Calculated properties

amorphous HfO2 with 6.7 F atoms/nm², surface O atom (bonded to H and 3 Hf; 3.3 Å below the adsorbate-free surface's top heavy atom) beside reacted HCl (split into Cl (on Hf) and H (on O)), surface coverage 0.84 nm⁻²
functional: HSE06 ΔSCF on r²SCAN+rVV10 geometries
remark: its lab check passed, but had no case like this; one small patch, and a learned potential made the glass; the surface is metastable, as it has a lower form; other products may be lower
O 1s core-level binding energy (CLBE, from the surface's pre-adsorption vacuum level, aligned to one measured peak): 538.02 eV
O 1s binding energy shift relative to the substrate peak: 2.39 eV

SiO2(101) (α-cristobalite, OSiMe3: 2.4 nm⁻², OH: 2.4 nm⁻²), O atom (in a molecule with no bond to the surface; bonded to C; accepting an H bond from O) of intact adsorbed butanal, surface coverage 0.61 nm⁻²
functional: r²SCAN ΔSCF on r²SCAN+rVV10 geometries
remark: its lab check passed, but had no case like this; one of several forms of this termination; at best metastable, as a reacted form is lower; less sure, as electrons probably drifted into a level that the hole pulls down
O 1s core-level binding energy (CLBE, from the surface's pre-adsorption vacuum level, aligned to one measured peak): 537.48 eV
O 1s binding energy shift relative to the substrate peak: 0.21 eV
final-state term of ΔE_B(O 1s) relative to the substrate peak: -0.23 eV

bare α-Al2O3(0001), surface O atom (bonded to 5 Al; 2.2 Å below the adsorbate-free surface's top heavy atom; one of 2 alike) beside reacted SiCl2 (split into Si (on O) and 2 × Cl (on Al)), coverage 0.73 per nm²
functional: HSE06 ΔSCF on r²SCAN+rVV10 geometries
remark: its lab check passed, but had no case like this; other products may be lower
O 1s core-level binding energy (CLBE, from the surface's pre-adsorption vacuum level, aligned to one measured peak): 535.61 eV
O 1s binding energy shift relative to the substrate peak: 0.38 eV

bare monoclinic ZrO2(-111), O atom (bonded to C and Si, and to Zr of the surface) of intact adsorbed SiMe3(OMe), coverage 0.75 per nm²
functional: HSE06 ΔSCF on r²SCAN+rVV10 geometries
remark: its lab check passed, but had no case like this; at best metastable, as a reacted form is lower
O 1s core-level binding energy (CLBE, from the surface's pre-adsorption vacuum level, aligned to one measured peak): 538.10 eV
O 1s binding energy shift relative to the substrate peak: 2.92 eV